According to r2SCAN-L, CNRuTi in P3̄m1 has a density of states within about 0.2 eV of the Fermi level of 0.674 states/eV per atom. According to LDA, ZnSnP₂ (zinc tin phosphide) in P4̄m2 (+1.6% biaxial strain in the (001) plane, other dimensions held) has a calculated smallest direct gap of 0.335 eV. As measured, unstrained ZnSnP2 (chalcopyrite, I-42d) has a band gap of 1.45 eV. At the r2SCAN+SOC level, Na4Ba3SrAs4 in P-43m shows a calculated band gap of 1.3 eV. According to PET-OMAD-S (machine-learned potential), CsFH in C2/m (-1.5% uniaxial strain along [100]) has a volume of 22 Å³/atom. According to PBEsol, AgSeTeY in Cmm2 has a hole mass (harmonic mean over directions) of 0.423 m_e, a shear modulus (Hill average) of 24.17 GPa, a Young's modulus (Hill average) of 62.61 GPa, a highest zone-centre vibration of the computed cell of 186.3 cm⁻¹, an energy of mixing from YAgSe2 and YAgTe2 in the P-421m structure of 11.30 meV/atom and a Poisson's ratio (Hill average) of 0.295. According to r2SCAN, cubic lutetium pyrogermanate has a static dielectric constant of 18. According to PBEsol, CuGe₃NiO₈ in Cm (remark: doubtful: the gap is so narrow that the bands may be inverted) has a hole mass (harmonic mean over directions) of 3.749 m_e. At the r2SCAN level, BeC₄HgN₄S₄ in I4̄ shows a static dielectric constant of 5. According to PBEsol, ordered Mg₀.₈Zn₀.₂O in R3̄m (at 6 GPa) has a calculated band gap of 3.6 eV. According to PBEsol, PbPd₅ in C2/m has a formation energy of -0.2 eV/atom. According to PBEsol, TiHfC2 in R-3m has a volume of 11 Å³/atom. According to r2SCAN+rVV10, BaIrO₆Si in P312 (+2% uniaxial strain along [11-20], other dimensions held) has a density of states within about 0.2 eV of the Fermi level of 0.207 states/eV per atom, a spin polarisation near the Fermi level of 61.40 %, a largest spin moment on one atom of 1.249 μB, an energy relative to the unstrained cell of 4.094 meV/atom and a uniaxial stress, positive in tension of 4.699 GPa. According to LDA, ZrGeO₄ (zirconium germanate) in Cmmm (-1.5% uniaxial strain along [100]) has a calculated band gap of 1.3 eV. According to MACE-MPA-0 (machine-learned potential), Al₂IrRu₃Ta₂ in P4mm has a lowest optical phonon at the zone centre (negative if imaginary) of 67.77 cm⁻¹. According to HSE06, BiK₂Na in P6₃/mmc has a calculated smallest direct gap of 0.380 eV. According to PET-MAD-S 1.6 (machine-learned potential), Cl₆HgPdTl₂ in C2/m has a shear modulus (Hill average) of 6.30 GPa, a Young's modulus (Hill average) of 16.55 GPa, a Poisson's ratio (Hill average) of 0.314, a longitudinal speed of sound in a polycrystal of 2.090 km/s, a transverse speed of sound in a polycrystal of 1.088 km/s and an elastic Debye temperature of 118.0 K. At the TM level, S₈Sn₂WZr in C2/m (remark: doubtful: it includes the strain energy of another functional's geometry) shows a formation energy of -0.8 eV/atom. At the HSE06 level, BeCdSi2P4 in I-4 shows a calculated band gap of 2.1 eV. At the PET-OMat-S+D3(BJ) (machine-learned potential) level, Al₃AsPSb in C222₁ (at 1.5 GPa) shows a volume of 23 Å³/atom. At the AM05 level, Ca₄PbTe₅ in I4/mmm (+5.4% shear strain between [100] and [001]) shows a calculated smallest direct gap of 1.287 eV. According to HSE06, Mg5Se2Te3 in I-4m2 (-0.8% uniaxial strain along [001]) has a calculated band gap of 3.1 eV. According to PET-MAD-S 1.6 (machine-learned potential), AsMg₂PSr in P3m1 has a formation energy of -1.2 eV/atom. At the r2SCAN+D3(BJ)-ATM level, AlInO₆SnSr in R3 shows a formation energy of -2.5 eV/atom. At the rVV10 level, HfMgSc₂ in P4/mmm shows a density of states within about 0.2 eV of the Fermi level of 1.106 states/eV per atom and a mean Fermi velocity of 2.117 10⁵ m/s.